With GGA-PBEsol, we obtain for the (101) face of BaAl$_{2}$Ge$_{2}$ in I4/mmm (film 4.0 angstroms in thickness) a specific surface energy of 0.84 J/m^2.
Calculations on the (100) face of MgAg$_{2}$GeSe$_{4}$ in I-4 (film 8.9 angstroms in thickness) with HSE (remark: doubtful: it includes the strain energy of another functional's geometry) yield a specific surface energy of 0.51 J/m^2.